DFT results

PBE gives NaBaZrBiO<sub>6</sub> (#216) (under biaxial strain of +2.4% in the (001) plane) an E(ε) − E(0) of 14.60 meV atom⁻¹ and an average in-plane stress (σ<sub>xx</sub> + σ<sub>yy</sub>)/2 (tensile > 0) of 6.455 GPa.